{"formula": "hexagonal MgHf4InC2", "sg": "P-6m2", "xc": "DFT (PBEsol)", "minimum optical phonon frequency ω_min at the Γ point (imaginary modes negative) [cm⁻¹]": 36.41, "ρph(300 K) in the ab plane [μΩ·cm]": 14.51, "c-axis electron-phonon resistivity at room temperature [μΩ·cm]": 95.66, "electron-phonon coupling strength λ": 0.276, "conduction-electron mean free path at room temperature [nm]": 9.205}
{"formula": "orthorhombic Hf3TiIn", "sg": "Imm2", "xc": "DFT-LDA", "volume per atom [Å³/atom]": 19.8}
{"formula": "SnPbGe2Te6", "sg": "P312", "case": "-0.5% biaxial strain in the (0001) plane", "xc": "rVV10", "remark": "without LO-TO splitting", "highest optical phonon frequency at Γ [cm⁻¹]": 244}
{"formula": "Al2CO", "sg": "I-42d", "xc": "PET-OMat-S (machine-learned potential)", "elastic stiffness coefficient c44 [GPa]": 120.2, "Voigt-Reuss-Hill Poisson ratio ν_VRH": 0.266}
{"formula": "Na2CdPbS2Se2", "sg": "Fmm2", "xc": "PET-OMAD-S (machine-learned potential)", "volume per atom [Å³/atom]": 29.2}
{"formula": "triclinic Cu4Zn2SiGeSe5S3", "sg": "P1", "xc": "DFT (r2SCAN)", "direction-averaged hole mass mh (harmonic mean) [mₑ]": 0.435, "maximum phonon frequency at Γ (simulation cell) [cm⁻¹]": 470.9, "Cu4Zn2Si2Se5S3–Cu4Zn2Ge2Se5S3 mixing energy (P1 endmembers as reference) [meV per atom]": -0.876}
{"formula": "trigonal ordered Ga0.25Al0.75P", "sg": "P3m1", "xc": "DFT (PBEsol)", "remark": "without LO-TO splitting", "highest optical phonon frequency at Γ [cm⁻¹]": 457}
{"formula": "LaPt2Au", "sg": "P4/mmm", "xc": "hybrid DFT (HSE06)", "density of states within about 0.2 eV of the Fermi energy [states/eV per atom]": 0.267, "average electron speed at the Fermi level [10⁵ m/s]": 4.699}
{"formula": "tetragonal GeSi5", "sg": "I-4m2", "case": "uniaxially strained by -1% along [110]", "xc": "DFT (PBEsol)", "volume per atom [Å³/atom]": 20.4}
{"formula": "monoclinic Ti3TaAl4", "sg": "C2/m", "xc": "DFT-LDA", "enthalpy of formation [eV per atom]": -0.38}
{"formula": "hexagonal InGaSSe", "sg": "P63mc", "case": "under +1.5% shear between [1-100] and [0001]", "xc": "r2SCAN+D3(BJ)", "E(ε) − E(0) [meV per atom]": 0.155, "tangential stress [GPa]": 0.128}
{"formula": "Ti2RhAl3", "sg": "P3m1", "xc": "DFT (r2SCAN)", "remark": "doubtful", "(ρλ)_c [10⁻¹⁶ Ω m²]": 135.1}